Simulation summary

Crystal & System & Method & Remark & Calculated ⟨E_IB⟩ − E_V of the lowest minority-spin gap impurity band [eV] & Calculated lower band edge of the lowest impurity band in the minority-spin channel inside the gap, above the valence-band top [eV] & Calculated upper edge of the lowest minority-spin in-gap impurity band above the VBM [eV] & Degree of occupation of the lowest minority-spin impurity band in the forbidden gap [%] & Indium share of the lowest minority-spin impurity-derived band in the band gap [%] & Site-projected weight on the neighbors of In (lowest in-gap impurity band, minority spin) [%] \\
\hline
diamond (Fd-3m) with In on 1.56% of the C sites (2.8×10²¹ cm⁻³) & periodic array of neutral dopants, at the undoped r2SCAN lattice, no spin-orbit coupling & LAK on r2SCAN geometries & not checked against measurements; the valence band edge is ill-defined & 0.63 & 0.37 & 1.40 & 97 & 29 & 38 \\